First-principles data

At the HSE06@PBE level, Zn₂SSe (P3m1) shows a theoretical energy gap of 2.4 eV.
At the GGA-PBE level, GaAlN₂ (P3m1) (+1.5% biaxial strain parallel to (0001), zero out-of-plane strain) shows a theoretical energy gap of 2.5 eV.
At the LDA level, anatase TiO2 (I41/amd) (+2.4% uniaxial strain along [001], other dimensions held) shows a theoretical energy gap of 2.1 eV. As measured, unstrained TiO2 (anatase, I41/amd) has a band gap of 3.2 eV.
According to GGA-PBE, CdHgSTe (P3m1) (+1% uniaxial strain parallel to [0001]) has a theoretical energy gap of 0.0 eV.
At the LDA level, SiO₂ (C2) ((001)-plane biaxial strain: +1%) shows a theoretical energy gap of 6.6 eV. Experiment gives unstrained SiO2 (quartz, P3121) a band gap of 9.0 eV (approximate).
At the PBE0@PBE level, LuAlO₃ (R3m) (-3% biaxial strain parallel to (0001), zero out-of-plane strain) shows a theoretical energy gap of 6.7 eV.
According to TPSS, Ru2B3 (P63/mmc) (+2% biaxial strain in the (10-10) plane) has a theoretical energy gap of 0.0 eV.
At the PBE0@PBE level, Cs₂O₆IBr (Cm) ((001)-plane biaxial strain: -3%) shows a theoretical energy gap of 4.9 eV.